Formula  Case  Method  Remark  Isotropic hyperfine parameter a for ²⁷Al [MHz]  ²⁷Al anisotropic hyperfine constant b (A∥ = a + 2b) [MHz]
theta-alumina  O monovacancy (V$_\text{O}$), charge +1, spin 1/2, on the O site with 3 Al at a mean 1.83 Å, about Cs symmetry, nucleus: Al with 5 O at 1.84 to 1.97 Å, 3.43 Å from the atom with the most spin, mean of 2 alike  DD-PBE0 on HSE06 geometries  this charge is never the stable one; the isotropic part lacks core polarization  39.6  5.79